First-principles data

## Pd₈SbP₂ (space group C2/m)
r2SCAN results
nearest-neighbour Pd–P distance: 2.29 Å
nearest-neighbour Pd–Sb distance: 2.69 Å

## TaS₂BrCl (space group P1̄)
r2SCAN+rVV10 results
valence band DOS mass: 4.4 m_0
effective density of states for holes at T = 300 K: 2.3e+20 cm^-3
ΔE(VB1–VB2): 1.06 eV

## C₉H₉Br₃ (space group P1̄)
r2SCAN+rVV10 shifted to the HSE06 gap results
refractive index at 589 nm nearly normal to the bc plane: 1.62
n (λ = 589 nm, E at 21° to b): 2.02
n(589 nm) at 51° from c: 2.02

## Pd₄AuZn₃ (space group P4/mmm)
r2SCAN results
resistivity–mean free path product along the worst axis: 16.1 ×10⁻¹⁶ Ω m²

## Sr₂Cu₂Ga₃ (space group C2/m)
r2SCAN results
PDOS(E_F) of strontium 4d orbitals per eV per atom of Sr: 0.43
PDOS(E_F) of copper 3d orbitals per eV per atom of Cu: 0.081
PDOS(E_F) of gallium 4s orbitals per eV per atom of Ga: 0.035
PDOS(E_F) of gallium 4p orbitals per eV per atom of Ga: 0.37

## C₁₅H₁₇NO₄ (space group P1̄)
r2SCAN+rVV10 shifted to the HSE06 gap results
n(589 nm) at 51° from c: 1.68
index of refraction at 589 nm along a principal axis tilted 19° from a: 1.79
n(589 nm) at 42° from c: 1.94

## Sr₄RuNbO₈ (space group Cmmm)
r2SCAN results
enthalpy of formation: -2.8 eV atom⁻¹

## Y₂Rh₅Sb₂ (space group P4/mmm)
r2SCAN results
cell volume per atom: 19 A^3/atom